Calculated properties

Q: What does PET-OMat-S (machine-learned potential) give for Mn substituting for Co in Co2ZrSi2 (I4/mmm) (1 in 10)?
A: The ΔE_sub is 0.62 eV.